OsAl (Pm-3m), beryllium impurity atoms dissolved, Δμ$_i$ ≤ 0 and vacancy E$_f$ ≥ 0 as the only bounds on the rich limits, no limits from other compounds / RPBE on r2SCAN geometries (remark: the same calculation in r2SCAN missed its lab check; this route is in doubt) / Os-rich equilibrium activation enthalpy of diffusion via V_Os, with its most stable site as the zero of energy: 4.02 eV / activation energy for Al-vacancy-mediated diffusion at equilibrium under Os-rich conditions, referenced to the most stable site: 5.37 eV / activation energy for Os-vacancy-mediated diffusion at equilibrium under Al-rich conditions, referenced to the most stable site: 2.92 eV / Al-rich equilibrium activation enthalpy of diffusion via V_Al, with its most stable site as the zero of energy: 7.17 eV
monoclinic hafnium oxide, N–Nb complex (N$_{\mathrm{O}}$–Nb$_{\mathrm{Hf}}$), charge state 0, at the O site coordinated by 4 Hf at 2.14–2.25 Å / DFT-r2SCAN / Bader charge on a single O atom at 4.7 Å from the defect centre: -1.29 e
amorphous multicomponent oxide with In, Ga and Zn cations in a mole ratio of 1:3:6, Zn atom (bonded to 4 O at 1.96 to 2.02 Å), quenched sample no. 6, free of defects / r2SCAN with semicore states (remark: such values missed their lab check; a learned potential made the glass) / ⁶⁷Zn NQCC (C_Q): 24.2 MHz
zinc-blende GaAs (F-43m), Ga on As's site next to Si on As's site, charge +1, spin 1, about Cs symmetry, nucleus: Si with 4 Ga at 2.36 to 2.45 Å, part of the defect, 4.05 Å from the atom with the most spin / PBEsol on HSE06 geometries (remark: the ground state is unsure; a mean over unlike nuclei or directions; not a gapped ground state in this method; the isotropic part lacks core polarization) / isotropic part of the ²⁹Si hyperfine tensor: -0.53 MHz / axial component b of the ²⁹Si hyperfine tensor (A∥ = a + 2b): 0.68 MHz
oxidation of the Si–Ge bond in SiGe (modeled by the cluster SiH(OH)$_2$-GeH$_3$) by H$_2$O$_2$ combined with NH$_3$ in aqueous solution, stepwise oxidation mechanism, with 3 additional explicit waters, etchant as a preformed complex at 1 M / B3LYP-D4/C-PCM (remark: this method missed its lab check; ωB97M-V's barriers for Ge and SiGe are far above those from measured etch rates) / increase in Gibbs energy at 25 °C across the pair of points setting the barrier in ωB97M-V: 42.9 kJ/mol
amorphous multicomponent oxide with In, Ga and Zn cations in a mole ratio of 1:1:2, O atom (bonded to 3 In and 1 Zn at 1.91 to 2.30 Å), quenched sample no. 7, free of defects / LAK on r2SCAN geometries (remark: such values missed their lab check; a learned potential made the glass) / ¹⁷O quadrupole coupling C_Q (eQV_zz/h): -2.36 MHz
gaseous Te(SiH3)Cl, name: chloro(silyl)tellurium / G0W0@ωB97X-D3(BJ)//ωB97X-D3(BJ) (remark: not checked against measurements) / binding energy of occupied level 2 counted down from the HOMO, degenerate levels counted once: 10.4 eV / binding energy of occupied level 3 counted down from the HOMO, degenerate levels counted once: 12.1 eV / binding energy of occupied level 4 counted down from the HOMO, degenerate levels counted once: 12.3 eV / binding energy of occupied level 5 counted down from the HOMO, degenerate levels counted once: 12.8 eV / binding energy of occupied level 6 counted down from the HOMO, degenerate levels counted once: 13.2 eV / binding energy of occupied level 7 counted down from the HOMO, degenerate levels counted once: 13.5 eV
aqueous cleavage of the Ge-H bond of GeH3-H by F⁻ with NH4⁺, with 3 extra waters treated explicitly, 1 mol L⁻¹ preassembled etchant, direct pathway involving no adduct / DLPNO-CCSD(T)/CBS//B3LYP-D4 plus ωB97M-V/SMD solvation (remark: this method missed its lab check; the change with temperature is unreliable; ωB97M-V's barriers for Ge and SiGe are far above those from measured etch rates) / log10 k (Eyring, per bond, k in s⁻¹, 80 °C, 1 M preassociated etchant): -12.4
reaction Ta((CH3)3CN)(N(CH3)2)2(NH2)* + H* → Ta((CH3)3CN)(N(CH3)2)(NH2)* + HN(CH3)2* on N-terminated ε-TaN(10-11) / r2SCAN+rVV10//rev-vdW-DF2 (remark: the same calculation in rev-vdW-DF2 missed its lab check) / activation barrier with respect to the separately adsorbed reactants: 2.07 eV
pyridine adsorbed on bare Nb(110), coverage 0.81 per nm², intact / r2SCAN+rVV10 / shortest interfacial C-Nb bond, adsorbate C to substrate Nb: 2.28 Å / shortest interfacial N-Nb bond, adsorbate N to substrate Nb: 2.06 Å / maximum change in C–N bond length upon adsorption: 0.113 Å / largest Δr(C–C) upon adsorption: 0.106 Å / maximum change in C–H bond length upon adsorption: 0.015 Å
anatase TiO2 with 4 Mg for Ti and 8 Sb for Ti in 12 formula units, lowest arrangement found, stress-free, space group Cm / r2SCAN+rVV10 (remark: not checked against measurements) / computed energy band gap: 1.7 eV
H at an interstitial site in amorphous In-W oxide (In:W = 5:1 at. ratio), avg. over sites / HISS (remark: a learned potential made the glass; leaves out levels buried in the valence band, so may be too shallow) / filled Kohn-Sham level of H relative to the conduction band minimum, charge -1: -3.28 eV
gaseous disilazane, N atom (bonded to H and 2 Si), free molecule / CCSD(T) with a fixed core hole on r2SCAN+rVV10 geometries / XPS chemical shift of N 1s vs. N bonded to 3 H in NH$_3$(g): -1.22 eV
extra hydrogen atom in an interstitial position near the boundary between HfO$_2$/SiO$_2$ and the (001) face of Si$_{0.75}$Ge$_{0.25}$ strained to match silicon, 0.3 Å into the amorphous SiO2 from interface 4, the lower (001) face of Si0.75Ge0.25 against SiO2, bonded to 1 O at charge +1, bonded to 1 Si at charge -1 / TASK (remark: one site in one model; one charge is only metastable; its rebonding leaves an atom further out short of a bond; not converged with the cell's size; its depth differs with its charge; the same calculation in HSE06 missed its lab check) / energy of the 0/-1 transition level relative to the valence-band edge of Si$_{0.75}$Ge$_{0.25}$: -1.10 eV
substitutional N on an O site near the amorphous HfO$_2$/amorphous InGaZn$_4$O$_7$ interface, interface 2, depth 1.9 Å into a-InGaZn$_4$O$_7$, CN(Ga) = 1, CN(In) = 1, CN(Zn) = 2 / DFT-HSE06 (remark: one site in one model) / total spin moment in charge state +1: 0.00 Bohr magnetons / d$_{min}$ of the N atom (bond to O, q = +1): 1.565 Å / IAO atomic charge of N for the defect in charge state +1: -0.92 e
grain-boundary diffusion of O in the bcc W Σ13 (431)[-111] symmetric tilt boundary / DFT-r2SCAN (remark: this method missed its lab check) / Q along [-111] (formation + migration): 0.89 eV / Q along [2-57] (formation + migration): 1.68 eV / activation energy difference relative to bulk diffusion, along the easiest direction: 0.72 eV / ΔQ + E$_{seg}$ for the direction of lowest activation energy, with ΔQ = Q$_{gb}$ − Q$_{bulk}$: -2.35 eV
GaN(000-1) with co-adsorbed H on surrounding sites, reaction C2H5* + H* → C2H6(g) (recombinative desorption) at two neighbouring top atoms (N-C2H5 and N-H), 75% H coverage of the top-layer atoms, lateral cell area 1.05 nm² / transition-state theory on RPBE//r2SCAN+rVV10 (remark: r2SCAN+rVV10 missed its lab check on barriers; a spin crossing wasn't calculated; its electronic state is in doubt) / decadic logarithm of the kinetic constant for passing over the barrier, k in s⁻¹, at 700 °C: -1.5 / decadic logarithm of the kinetic constant for passing over the barrier, k in s⁻¹, at 900 °C: 1.5 / decadic logarithm of the kinetic constant for passing over the barrier, k in s⁻¹, at 1100 °C: 3.6
amorphous multicomponent oxide with In, Ga and Zn cations in a mole ratio of 1:2:1, O atom (bonded to 2 In and 2 Ga; 3.64 Å from the defect) at interstitial H (charge +1; as a hydroxyl; nearest metals Ga at 2.3 Å, In at 2.6 Å, Ga at 2.8 Å, Ga at 2.8 Å and Ga at 2.9 Å) / LAK on r2SCAN geometries (remark: such values missed their lab check; a learned potential made the glass) / ¹⁷O quadrupole coupling C_Q (eQV_zz/h): 1.80 MHz
clean Si(111)-(2×2) with adatoms, reaction GeH3Cl(g) → GeH3* + Cl* (dissociative adsorption; GeH3 goes to the Si rest atom and Cl to the Si adatom) at an adatom and the nearest rest atom (bare Si and bare Si), 1.54 nm² slab cell / HSE06-D3(BJ)//r2SCAN+rVV10 (remark: not checked against measurements) / precursor-state adsorption energy before reaction (negative = bound): -0.47 eV / energy of reaction, from isolated reactants to product: -2.74 eV
reaction Ni(CH2CHCH2)(Cp)* + H* → Ni(CH2CHCH2)* + CpH* on Ni-terminated δ-Ni2Si(100) (axes b < a < c) precovered with 7.6 H per nm², simulation cell of 1.05 nm² in the surface plane / harmonic transition-state theory on RPBE//rev-vdW-DF2 (remark: the layer rearranges into a higher form than its reference, and a lower one may exist; an adsorbate's ring lies on the surface, and has nearly left its metal; the barrier may be too low, as DFT didn't follow the whole path; DFT didn't follow the whole path; may be too fast, as any rise to the separated fragments isn't counted) / log10 of the forward rate coefficient in s⁻¹ per surface site at 200 °C, for unit coverages of the reactants: 7.3 / log10 of the forward rate coefficient in s⁻¹ per surface site at 300 °C, for unit coverages of the reactants: 8.2 / log10 of the forward rate coefficient in s⁻¹ per surface site at 400 °C, for unit coverages of the reactants: 8.9
an extra C atom in amorphous TiN, in one cell, at the highest saddle of the easiest endless path, with nearby atoms N 1.44, Ti 2.00, Ti 2.08, Ti 2.24, Ti 2.26, Ti 2.35 Å away, without zero-point energy / PBEsol on rescaled r2SCAN geometries (remark: not checked against measurements; a site's energy may be too low, if the glass itself settled; a most stable site has a host atom moved to another place, and a lower one may have been missed; for H in metallic glasses such barriers are mostly above the measured ones; a learned potential made the glass) / diffusion barrier: 3.47 eV
non-crystalline WO$_3$, one He atom, saddle-point configuration at one amorphous cell's bottleneck, nearest atom 3.44 Å from the bottleneck center in the gas-free matrix, minimum penetrant–matrix distance He–O 3.43 Å / r2SCAN+rVV10 (remark: a learned potential made the glass; its cells are open ones, with large voids; the top is approximate, as no saddle converged) / net charge on the He atom by Bader partitioning: 0.00 e / max. glass-atom displacement: 0.02 Å / deformation energy of the glass: 0.00 eV
single Pt adatom at an A step (with a square microfacet) of Zr(0001) / DFT-PBEsol (remark: the same calculation in r2SCAN+rVV10 missed its lab check on barriers) / diffusion barrier for hops on the terrace above the step: 0.365 eV / edge-diffusion activation barrier at the lower step edge (hop mechanism): 0.511 eV / downhill hopping barrier across the step, from the upper edge: 1.323 eV / excess energy of the hop-down transition state over the terrace-hop transition state: 1.083 eV / downhill exchange barrier at the step, from the upper edge: 0.222 eV / additional step-edge barrier for exchange descent, taken as descent saddle energy minus terrace saddle energy: -0.018 eV
wurtzite zinc oxide, Ga–Li complex (Ga$_{\mathrm{Zn}}$–Li$_{\mathrm{Zn}}$), most stable geometry for each charge state / DFT-HSE06 (remark: not checked against measurements) / algebraically smallest eigenvalue of P$_{ij}$, the elastic dipole tensor, in the 0 charge state (positive if the crystal expands): -3.6 eV / intermediate eigenvalue of the elastic dipole tensor in charge state 0 (positive for lattice expansion): -3.4 eV / maximum eigenvalue of the elastic dipole tensor P$_{ij}$ for q = 0 (positive = expansive): -3.2 eV